With HSE, we obtain for Bi substituting for Mo in Mo2GaC MAX phase in P63/mmc (1 in 16) a near-Fermi-level density of states (DOS, window half-width ≈ 0.4 eV) of 0.448 states/eV per atom. Calculations on a neutral missing C atom (next to 3 Hf and 3 Ta) in trigonal As2 C2 Hf1 Ta3 in P3m1, #156 (32-atom simulation cell) with r²SCAN+SOC yield a near-Fermi-level density of states (DOS, window half-width ≈ 0.4 eV) of 0.311 states/eV per atom. With DFT-LDA, we obtain for a neutral missing Ba atom in orthorhombic Al2 Ba1 Mg1 Si1 in Imm2, #44 (25-atom simulation cell) a near-Fermi-level density of states (DOS, window half-width ≈ 0.4 eV) of 0.329 states/eV per atom. With r²SCAN+SOC, we obtain for a neutral Au-on-Zn antisite defect in tetragonal Au1 Ru1 Zn2 in P4/mmm, #123 (32-atom simulation cell) a near-Fermi-level density of states (DOS, window half-width ≈ 0.4 eV) of 0.405 states/eV per atom. Calculations on orthorhombic Ca1 O4 Ti2 in Cmcm, #63 with HSE12 yield a near-Fermi-level density of states (DOS, window half-width ≈ 0.4 eV) of 0.013 states/eV per atom. With r²SCAN+rVV10, we obtain for rhombohedral Al1 In4 P1 Sb4 in R3m, #160 a near-Fermi-level density of states (DOS, window half-width ≈ 0.4 eV) of 0.042 states/eV per atom. With r²SCAN, we obtain for Zn replacing Mn in G-phase MnAl12 (1/4 substitution) a near-Fermi-level density of states (DOS, window half-width ≈ 0.4 eV) of 0.337 states/eV per atom. Calculations on tetragonal C4 Nb1 Ti4 in I4/m, #87 with r²SCAN yield a near-Fermi-level density of states (DOS, window half-width ≈ 0.4 eV) of 0.361 states/eV per atom. Calculations on Mg3Y3IrZn2 in P31m with HSE yield a near-Fermi-level density of states (DOS, window half-width ≈ 0.4 eV) of 0.778 states/eV per atom. With GGA-PBEsol, we obtain for Hg replacing Cu in rhombohedral LaCuO3 (1/8 substitution) a near-Fermi-level density of states (DOS, window half-width ≈ 0.4 eV) of 0.274 states/eV per atom. With GGA-PBEsol, we obtain for Pb replacing Al in trigonal Al2 C4 Nb1 Ti5 in P-3m1, #164 (16.7% Pb doping) a near-Fermi-level density of states (DOS, window half-width ≈ 0.4 eV) of 0.328 states/eV per atom. With GGA-PBEsol, we obtain for Sc replacing Ba in EuGe2-type BaSi2 (25% Sc doping) a near-Fermi-level density of states (DOS, window half-width ≈ 0.4 eV) of 0.340 states/eV per atom. Calculations on a neutral missing F atom (4-fold site) in orthorhombic Ag3 F7 Fe1 in Cmmm, #65 (33-atom simulation cell) with rMS-RPBEl (remark: not the ground state; doubtful: the average over energy may be far from the value at the Fermi level itself, and can even change the other way) yield a near-Fermi-level density of states (DOS, window half-width ≈ 0.4 eV) of 0.349 states/eV per atom and a spin polarization near E_F of 39.70 %. With MS-PBEl, we obtain for As replacing S (site 1 of 3) in trigonal In1 S6 Ti3 in P-3m1, #164 (1/18 substitution) a near-Fermi-level density of states (DOS, window half-width ≈ 0.4 eV) of 0.317 states/eV per atom. With TASK, we obtain for Ga substituting for Si in GdRu2Si2 in I4/mmm (25% Ga) a near-Fermi-level density of states (DOS, window half-width ≈ 0.4 eV) of 0.442 states/eV per atom, a spin polarization near E_F of 3.67 %, a total spin moment per cell of 14.73 μ_B and a largest local spin magnetic moment μ_spin of 6.860 μ_B. With OFR2, we obtain for Pd replacing Ir (next to 12 Ir) in cubic Cr1 Ir7 in Fm-3m, #225 (1/28 substitution) a near-Fermi-level density of states (DOS, window half-width ≈ 0.4 eV) of 0.838 states/eV per atom, a spin polarization near E_F of 14.64 % and a largest local spin magnetic moment μ_spin of 2.352 μ_B.